We ran r²SCAN+rVV10 on La2Fe2CoPtB4 (C222) and found that its energy relative to the composition-weighted average of LaFeCoB₂ and LaFePtB₂ in their I4̄m2 forms is -8.916 meV/atom.